Within rev-vdW-DF2, nickel replacing tin (10-fold site) in hexagonal intermetallic Pt$_{2}$Sn$_{3}$ [P6$_{3}$/mmc, #194] (16.7% Ni) is found to have a density of states within about 0.4 eV of the Fermi level of 0.573 states/eV per atom, a spin polarisation near the Fermi level of -12.77 %, a net spin moment of the cell of 0.539 μB and a largest spin moment on one atom of 0.359 μB.
Within LDA, tetragonal intermetallic Hf$_{5}$Co$_{2}$Au [I4/mcm, #140] is found to have a density of states within about 0.4 eV of the Fermi level of 1.020 states/eV per atom.
Within r2SCAN, a neutral tin vacancy in trigonal intermetallic Sc$_{3}$Ir$_{2}$NiSn$_{3}$ [P31m, #157] (27-atom cell) is found to have a density of states within about 0.4 eV of the Fermi level of 0.439 states/eV per atom.
Neutral antisite silicon on the germanium sublattice (next to 2 Ge and 2 Sn) in monoclinic Sn$_{5}$Ge$_{5}$Si$_{2}$ [Cm, #8] (36-atom cell) was studied in HSE06, where its density of states within about 0.4 eV of the Fermi level equals 0.032 states/eV per atom.
Within PBEsol, silicon replacing tin (next to 2 Ge and 2 Sn) in monoclinic tin germanide (Sn$_{2}$Ge$_{3}$) [C2, #5] (1 in 12) is found to have a density of states within about 0.4 eV of the Fermi level of 0.062 states/eV per atom.
Aluminum replacing rhodium in L12 TaRh$_{3}$ (3.7% Al) was studied in PBEsol, where its density of states within about 0.4 eV of the Fermi level equals 0.548 states/eV per atom.
tetragonal platinum palladium magnesium germanide (PtPd$_{4}$MgGe) [P4/mmm, #123] was studied in r2SCAN, where its density of states within about 0.4 eV of the Fermi level equals 0.650 states/eV per atom.
ZrCu2Ga [P63/mmc] was studied in BEEF-vdW, where its density of states within about 0.4 eV of the Fermi level equals 0.455 states/eV per atom.
Bismuth replacing molybdenum (site 2 of 2) in trigonal tungsten molybdenum vanadium selenide (WMo$_{2}$VSe$_{8}$) [P3m1, #156] (1 in 6) was studied in BEEF-vdW, where its density of states within about 0.4 eV of the Fermi level equals 0.261 states/eV per atom, its spin polarisation near the Fermi level equals -14.49 %, its net spin moment of the cell equals 2.91 μB and its largest spin moment on one atom equals 1.026 μB.
Within HSE06, vanadium replacing titanium (site 1 of 4) in tetragonal intermetallic Ti$_{4}$ZnAl$_{11}$ [P4mm, #99] (25% V) is found to have a density of states within about 0.4 eV of the Fermi level of 0.261 states/eV per atom.
A neutral sodium vacancy in tetragonal sodium technetium oxide (Na$_{4}$TcO$_{5}$) [I4, #79] (30-atom cell) was studied in HSEsol, where its density of states within about 0.4 eV of the Fermi level equals 0.268 states/eV per atom.
monoclinic scandium telluride (ScTe$_{2}$) [C2/m, #12] was studied in LDA, where its density of states within about 0.4 eV of the Fermi level equals 0.379 states/eV per atom.
Within r²SCAN-L, tin replacing titanium (site 1 of 2) in hexagonal Ti$_{4}$BiN$_{2}$S [P-6m2, #187] (1 in 16) is found to have a density of states within about 0.4 eV of the Fermi level of 0.546 states/eV per atom.
Within PBEsol, aluminum replacing silicon in tetragonal magnesium lanthanum rhodium silicide (MgLaRhSi$_{2}$) [I-4m2, #119] (1 in 10) is found to have a density of states within about 0.4 eV of the Fermi level of 0.563 states/eV per atom.
A neutral plutonium vacancy in cubic Laves phase PuPt$_{2}$ (24-atom cell) was studied in PBEsol, where its density of states within about 0.4 eV of the Fermi level equals 2.267 states/eV per atom, its spin polarisation near the Fermi level equals 75.40 %, its net spin moment of the cell equals 35.79 μB and its largest spin moment on one atom equals 4.931 μB.
Within r2SCAN, gallium replacing germanium (5-fold site) in monoclinic lanthanum palladium germanide (La$_{3}$Pd$_{4}$Ge$_{4}$) [C2/m, #12] (1 in 12) is found to have a density of states within about 0.4 eV of the Fermi level of 0.606 states/eV per atom.
Within OFR2, gold replacing copper in tetragonal intermetallic Pd$_{3}$CuGa$_{2}$ [P4/mmm, #123] (1 in 4) is found to have a density of states within about 0.4 eV of the Fermi level of 0.369 states/eV per atom.
Within HISS, trigonal HfZrCN [P3m1, #156] is found to have a density of states within about 0.4 eV of the Fermi level of 0.198 states/eV per atom.
hexagonal intermetallic SrMg$_{5}$ [P6/mmm, #191] was studied in r2SCAN, where its density of states within about 0.4 eV of the Fermi level equals 0.549 states/eV per atom.
Within PBEsol, orthorhombic tungsten nickel silicide (WNiSi) [Pnma, #62] is found to have a density of states within about 0.4 eV of the Fermi level of 0.517 states/eV per atom.
Within HSE06, a neutral In-on-Ir antisite in Ir2Ni4In2C [P4/mmm] (36-atom cell) is found to have a density of states within about 0.4 eV of the Fermi level of 0.282 states/eV per atom.
Within r2SCAN, a neutral tungsten vacancy (site 1 of 3) in monoclinic tungsten molybdenum oxide (W$_{3}$MoO$_{8}$) [Cm, #8] (36-atom cell) is found to have a density of states within about 0.4 eV of the Fermi level of 0.240 states/eV per atom.
Within PBEsol, a neutral H interstitial in AuAsTe [P-1] (30-atom cell) is found to have a density of states within about 0.4 eV of the Fermi level of 0.336 states/eV per atom.
Within HSE06, V substituting for Mo in MoNi5 [F-43m] (12.5% V) is found to have a density of states within about 0.4 eV of the Fermi level of 0.592 states/eV per atom.
Nickel replacing silicon in hexagonal niobium silicide (Nb$_{5}$Si$_{3}$) [P6$_{3}$/mcm, #193] (1 in 12) was studied in r²SCAN+rVV10, where its density of states within about 0.4 eV of the Fermi level equals 0.648 states/eV per atom.
Within r2SCAN, MgZr3N4 [I4/mmm] is found to have a density of states within about 0.4 eV of the Fermi level of 0.212 states/eV per atom.
Tungsten replacing tantalum (site 1 of 2) in 4Hc-TaSe$_{2}$ (1 in 12) was studied in optB88-vdW, where its density of states within about 0.4 eV of the Fermi level equals 0.655 states/eV per atom.
Within r²SCAN+rVV10, a neutral cobalt vacancy (site 3 of 5) in orthorhombic intermetallic LaHfCo$_{10}$ [Pmmm, #47] (24-atom cell) is found to have a density of states within about 0.4 eV of the Fermi level of 0.872 states/eV per atom, a spin polarisation near the Fermi level of -59.82 %, a net spin moment of the cell of 28.15 μB and a largest spin moment on one atom of 1.847 μB.
Palladium replacing nickel in monoclinic intermetallic NiAu$_{3}$ [C2/m, #12] (1 in 8) was studied in PBEsol, where its density of states within about 0.4 eV of the Fermi level equals 0.728 states/eV per atom.
A neutral Sn vacancy in Sc10Sn3Sb3 [P-62m] (32-atom cell) was studied in LDA, where its density of states within about 0.4 eV of the Fermi level equals 0.990 states/eV per atom.
orthorhombic plutonium osmium boride (PuOsB$_{4}$) [Cmmm, #65] was studied in HSE03 (remark: not the ground state), where its density of states within about 0.4 eV of the Fermi level equals 0.148 states/eV per atom, its spin polarisation near the Fermi level equals 27.94 % and its largest spin moment on one atom equals 4.413 μB.
MnAl6 [Cmcm] was studied in rMS-RPBEl, where its density of states within about 0.4 eV of the Fermi level equals 0.305 states/eV per atom.